DFT results

Formula  Space group  Case  Functional  Energy of cleavage [J/m^2]
As2Se3  C2/m  2D form, 1-layer  PBE+D3(BJ)  0.49